Simulation summary

Q: What does DFT-PBEsol give for orthorhombic Ti₃VC₄ [#65] (remark: without LO-TO splitting)?
A: The highest optical phonon frequency at Γ is 756 cm⁻¹.

Q: What does DFT-r2SCAN give for tetragonal In₆P₃As₂Sb [#115]?
A: The ΔE_f is -0.33 eV per atom.

Q: What does PET-OMat-S (machine-learned potential) give for hexagonal CoCN₂ [#194]?
A: The average volume per atom is 9.1 Å^3/atom.

Q: What does DFT-r2SCAN give for hexagonal Mo₃Ta₄ [#191]?
A: The room-temperature resistivity is 52.3 μΩ cm.

Task: estimate the DFT-r2SCAN result for cubic RuLuNaH₆ [#216].
Answer: lattice parameter a 6.884 Å, crystallographic density D_x 6.211 g/cm³, mean nearest-neighbour (NN) spacing 1.857 Å, smallest first-neighbour distance of ruthenium 1.692 Å and first-shell Ru bond distance (max.) 1.692 Å

Q: What does SCAN+rVV10 give for tetragonal ordered Sr₀.₅Ca₀.₅WO₄ [#82]?
A: The average volume per atom is 13.6 Å^3/atom.

Q: What does r²SCAN+rVV10 give for h-BN (remark: doubtful)?
A: The unit-cell edge length c is 6.525 Å.
Experiment gives it a = 2.504, c = 6.66 Å (hexagonal (h-BN)).

Task: estimate the BEEF-vdW result for orthorhombic AlMoB₄ [#71].
Answer: density of states within about 0.2 eV of the Fermi energy 0.312 states/eV per atom

Task: estimate the DFT-HSE06 result for orthorhombic YCaC₄ [#65] (+1% strain applied along the [001] axis).
Answer: average volume per atom 14.6 Å^3/atom

Task: estimate the DFT-HSE06 result for tetragonal Ag₂MgGeSe₄ [#121].
Answer: ΔE_f -0.56 eV per atom

Task: estimate the rev-vdW-DF2 result for BaAg2Pb2 [I4/mmm] (remark: without LO-TO splitting).
Answer: highest optical phonon frequency at Γ 119 cm⁻¹

Task: estimate the DFT-PBEsol result for orthorhombic BiFe₂SbO₈ [#71] (+1.6% strain applied along the [100] axis).
Answer: lowest zone-center optical phonon frequency (negative if imaginary) 26.33 cm⁻¹

Task: estimate the DFT-HSE06 result for monoclinic Al₃InSc₂N₆ [#6].
Answer: calculated VBM–CBM gap 2.65 eV

Task: estimate the rVV10 result for monoclinic MoOBr₂I₂ [#12].
Answer: density of states within about 0.2 eV of the Fermi energy 0.346 states/eV per atom

Q: What does DFT (LDA) give for orthorhombic InOCl [#59]?
A: The average volume per atom is 18.6 Å^3/atom.

Task: estimate the DFT-HSE06 result for MgY4Se7 [Cm].
Answer: calculated VBM–CBM gap 1.38 eV

Task: estimate the SCAN+rVV10 result for wurtzite HgS.
Answer: ΔE_f -0.19 eV per atom
Measurements on HgS (phase not stated) find a formation enthalpy of -58.2 kJ/mol (298 K).

Q: What does r²SCAN+rVV10 give for tetragonal KCsTe [#131]?
A: The calculated VBM–CBM gap is 1.86 eV.

Task: estimate the DFT (LDA) result for rhombohedral ordered LiGeAs₀.₂₅P₀.₇₅ [#160] (remark: doubtful: the gap is so narrow that the bands may be crossed or inverted).
Answer: calculated VBM–CBM gap 0.08 eV

Task: estimate the DFT-HSE06 result for hexagonal MnC₂ [#191] (at the lattice parameters of MnB₂).
Answer: calculated VBM–CBM gap 0.00 eV

Task: estimate the DFT-PBEsol result for hexagonal TiGe₂C₃ [#186].
Answer: incompressibility 176 GPa

Q: What does rev-vdW-DF2 give for triclinic RuTiW₄Ta₄ [#2] (remark: doubtful: it includes the strain energy of another functional's geometry)?
A: The excess enthalpy over a mechanical mixture of C2/m Ta₂W₂Ru and C2/m Ta₂W₂Ti is -78.99 meV/atom.

Q: What does LDA+SOC give for orthorhombic Co₂IrNi [#22]?
A: The total magnetic moment per atom is 0.87 μB/atom.

Q: What does HISS give for Rh2FeGa [P4/mmm]?
A: The average volume per atom is 13.4 Å^3/atom.